First-principles data

Task: estimate the HSE06 (relaxed in HSE06) result for Cl on O's site in amorphous Ga-Zn oxide (Ga:Zn = 5:1) (remark: a learned potential made the glass; not checked against measurements).
Answer: σ(ΔE_rxn) over sites for filling V_O from ½Cl₂ (q = 0 → +1, EF = EC) 0.67 eV